DFT results

crystal	space group	functional	result
monoclinic Ge4Lu3Sc	Cm	TASK	electronic density of states near the Fermi level (within about 0.2 eV) 0.371 states/eV per atom
monoclinic As6Ba3HfZr2	C2/m	HISS	calculated E_g 0.0 eV